DFT results

When tetragonal Li₄AgTiSi₂O₉ (P4mm) is calculated with r2SCAN meta-GGA, the largest site-resolved magnetic moment is 0.39 μB, the magnetization is 0.00 T and the lowest energy among non-FM spin configurations, referenced to FM is -65.9 meV per magnetic atom.